Computed values

Formula	Space group	Case	Theory	Remark	Result
indium gallium oxide (amorphous, 1 In per 2 Ga)	-	In atom (bonded to 6 O; 3.86 Å from the defect) at an O vacancy (charge +2; the missing O was bonded to 1 In and 2 Ga; nearest metals Ga at 2.1 Å, In at 2.1 Å, Ga at 2.2 Å, Ga at 2.6 Å and Ga at 3.4 Å)	LAK on r2SCAN geometries	such values missed their lab check, which had only other elements; a learned potential made the glass; includes a lasting rearrangement of the glass	¹¹⁵In quadrupolar coupling constant C_Q 105 MHz
melt-quenched amorphous InGaZnO4 (quench rate 270 K/ps)	-	Ga atom (bonded to 5 O; 3.37 Å from the defect) at an O vacancy (charge 0; the missing O was bonded to 2 In and 1 Ga; nearest metals In at 1.7 Å, In at 2.1 Å, Ga at 2.4 Å, Ga at 3.1 Å and Ga at 3.4 Å)	LAK on r2SCAN geometries	such values missed their lab check; a learned potential made the glass; the structure isn't a minimum in HSE06	⁷¹Ga NMR quadrupolar coupling parameter C_Q 12.4 MHz
CCHC(C)CHO on the (10-11) surface of ruthenium	-	-	rev-vdW-DF2	this method missed its lab check	reaction energy to form it from the gases CH4, H2O and H2 4.58 eV
gas-phase dissociation C2HF5⁻ (much stretched) → CHF2CF2⁻ + F	-	parent molecule: pentafluoroethane	ωB97M-V//ωB97X-D3(BJ)	not checked against measurements; the ion is at best metastable	fragmentation energy at 0 K 2.92 eV
antiparallel bilayer PtSe2 with AbC AcB stacking	-	+2% equibiaxial strain, bottom-up stacking notation, uppercase anions	HSE06 on r2SCAN+rVV10 geometries	not checked against measurements	computed VBM–CBM gap 1.05 eV
α-cristobalite SiO2 cut along the (101) plane and hydroxylated to 4.9 Q³ Si–OH groups per nm²	-	etch step (*NH)2(*O)SiF + H2O(g) → (*NH)2SiF(OH) + *OH (H2O breaking the Si-O back bond; NH in place of two of the site's O neighbours), computational cell spanning 1.63 nm² in the surface plane	RPBE//r2SCAN+rVV10	r2SCAN+rVV10 missed its lab check on barriers	activation barrier relative to the adsorbed reactants 2.07 eV; saddle-point energy relative to the separated-reactant asymptote 1.72 eV; reverse barrier height 1.15 eV
N2 O1 Si2	#36	Si-site Ge, charge -1, spin 1/2, about C1 symmetry, nucleus: Si with 1 O at 1.64 Å and 3 N at 1.67 to 1.73 Å, 3.01 Å from the atom with the most spin	DD-PBE0 on HSE06 geometries	this charge is never the stable one; the isotropic part lacks core polarization	isotropic ²⁹Si hyperfine parameter A_iso 7.62 MHz; anisotropic HF interaction constant b for ²⁹Si (defined by A∥ = a + 2b) -1.12 MHz
HfO2(-111) (monoclinic, hydroxylated, 2.3 terminal OH nm⁻² + 2.3 bridging OH nm⁻²)	-	surface Hf atom (bonded to 5 O, and to O of the adsorbate; 1.5 Å below the adsorbate-free surface's top heavy atom) beside intact adsorbed MeCHO, coverage 0.76 × 10¹⁴ cm⁻²	r2SCAN on r2SCAN+rVV10 geometries	a bond of the surface opens	Bader effective charge of hafnium in the ground state 2.67 e; q_Bader(Hf) with the core hole (hole charge included) 2.83 e
HfO2:Nd (Pca2₁, 6.25% cation-site substitution, 1.56% of O sites vacant for charge balance)	-	(111) growth plane, -2% biaxial strain, disorder represented by a single quasi-random Hf30Nd2O63 supercell	r2SCAN+rVV10	-	V/N_cation 33.09 Å^3; d_polar, anion average, referenced to fluorite sites 0.275 Å; average in-plane stress (positive = tensile, negative = compressive) -7.5 GPa
alpha-Al2O3	#167	N–N complex (N_{O}–N_{O}), -1 charge state, S = 1/2, symmetry close to C1	r2SCAN on HSE06 geometries	-	total net spin on aluminum atoms 0.04 electrons; total net spin on nitrogen atoms 0.87 electrons; total net spin on oxygen atoms 0.09 electrons
interstitial H in a non-crystalline In-Ga-Zn mixed oxide (In:Ga:Zn = 1:1:2 by moles of metal)	-	EF at CBM, ½H2 as reference state, 162-atom structure no. 7	HISS	a learned potential made the glass; not checked against measurements	formation energy of the charge -1 defect at its most stable site, with only hydrides counted in the -1 state 0.13 eV
the aqueous cleavage of the Ge-H bond of GeH(GeH3)2-H (a cluster model of germanium) by HF with acetic acid	-	3 further explicit waters, etchant at 1 mol/L, its parts already together, direct path with no adduct	ωB97M-V/SMD//B3LYP-D4	this method missed its lab check	relative Gibbs energy of the pre-reactive complex (25 °C, separated reactants as zero) 21.5 kJ/mol; free energy barrier measured from the isolated reactants at 25 °C for forming Ge–F and breaking Ge–H with 5 H transfers 134.9 kJ/mol; ΔG of the product complex vs. separated reactants (25 °C) 9.3 kJ/mol
Si–N bond cleavage by H3PO4 together with H3O⁺ in the silicon nitride cluster model Si(OH)3-NHSiH3 in aqueous solution	-	3 extra explicit H2O, [preassociated etchant] = 1 M, associative mechanism	ωB97M-V/C-PCM//B3LYP-D4	this method missed its lab check; the change with temperature is unreliable; ωB97M-V's Si-N barriers are far below those from measured etch rates	log₁₀(k_TST/s⁻¹) per bond (80 °C, [preassociated etchant] = 1 M) 6.5; log₁₀(k_TST/s⁻¹) per bond (160 °C, [preassociated etchant] = 1 M) 5.7
(110) face of bare molybdenum	-	ordered monolayer of the thiol C11H24OS (R-SH → RS* + ½ H2, R = 11-hydroxyundecyl), 1-molecule cell, 3.58 molecules/nm²	rev-vdW-DF2	this kind of calculation missed its lab check	monolayer thickness d between the uppermost atoms of the uncoated substrate and of the molecules, neglecting H 11.7 Å
isolated neutral Cs–Hf atom pair	-	lowest-lying state found, measured from the free-atom dissociation limit	scalar-relativistic r2SCAN	not checked against measurements; lacks spin-orbit coupling, which matters here	pair potential V(r) at r = 2 Å 6.806 eV; pair potential V(r) at r = 2.2 Å 2.996 eV; pair potential V(r) at r = 2.4 Å 1.148 eV; pair potential V(r) at r = 2.6 Å 0.225 eV; pair potential V(r) at r = 2.8 Å -0.249 eV; pair potential V(r) at r = 3 Å -0.486 eV
N on O's site in amorphous In-Zn oxide (In:Zn = 1:1)	-	at an O site originally bonded to Zn at 1.97 Å, In at 2.17 Å, In at 2.17 Å, In at 2.22 Å	DFT-r2SCAN	a learned potential made the glass; not checked against measurements, and a related check on crystals missed; a single hole may be bound too weakly; one site in one model; in a larger cell the conduction band may take its electrons	(+/0) charge transition level below the CBM 0.50 eV; (+/0) charge transition level above the VBM 0.33 eV